First-principles data

Calculations on Ca₃MgSe₄ [P4/mmm, No. 123] with HSEsol yield a total magnetic moment per atom of 0.00 μB/atom.